DFT results

Crystal; Case; Method; Bond order (Wiberg) of the Sb–O linkage to the departing fragment; IAO charge on the central Sb atom [e]; net atomic charge of the leaving O from IAO population analysis [e]; Sb-F WBO (bond being formed)
first transition state in the aqueous cleavage of the Sb-O bond of Sb(OH)2-OSb(OH)2 (a cluster model of the native oxide of a III-V compound of Sb) by HF; "3 further explicit waters, etchant at 1 mol/L, associative path; at this point: Sb-F forms and 2 H transfers"; ωB97M-V/SMD//B3LYP-D4; 0.73; 1.60; -1.02; 0.09